Computed values

K8Co3O8 (C2/m)
functional: HSE
calculated band gap: 3.09 eV

Na2BO4H4Cl (#129)
functional: r2SCAN shifted to the HSE06 gap
refractive index at 589 nm (across c): 1.53
refractive index at 589 nm (along c): 1.54
expt.: refractive index 1.519 (teepleite, at 589 nm, in the basal plane), refractive index 1.503 (teepleite, at 589 nm, along c)

Cs3O (#193)
functional: r2SCAN+rVV10
electrons outside the atoms per formula unit: 0.12

Ni5Ti4Mg (#123)
functional: r²SCAN
unscreened plasma energy of free electrons: 4.67 eV
least unscreened plasma energy over polarisations: 4.22 eV
lowest plasmon: 15.32 eV
sunlight absorbed by an opaque piece: 43 %
daylight through a 10 nm film: 32 %
width of hyperbolic range: 0.00 eV

Mo2ScCsO8 (#164)
functional: r²SCAN
shear modulus: 19.2 GPa
Young's modulus: 47.3 GPa
Poisson ratio: 0.23
density: 3.47 g/cm³
hydrostatic bulk modulus: 23.2 GPa
universal anisotropy index: 1.3

C9H17NO4 (#4)
functional: r2SCAN+rVV10
formation energy: -0.37 eV per atom

C6H18SSi2 (#15)
functional: r2SCAN+rVV10
hole mass (along c): 3.0 m_e
hole mass (along b): 31 m_e

GaPoCl (Pnnm)
functional: HSE
calculated least direct gap: 2.21 eV
calculated band gap with spin-orbit coupling: 1.51 eV
calculated least direct gap with spin-orbit coupling: 1.51 eV

ZnAuCu6 (#187)
functional: r²SCAN
volume: 12.5 Å³ per atom

IrMgF6 (#149)
functional: r²SCAN
hole mass (in the ab plane): 20 m_e

C6H12O4·H2O (C2)
functional: r2SCAN+rVV10 shifted to the HSE06 gap
refractive index at 589 nm (at 41° from a): 1.56
refractive index at 589 nm (along b): 1.57
refractive index at 589 nm (at 28° from c): 1.59

Zn3Ag5 (#65)
functional: r²SCAN
formation energy: -0.02 eV per atom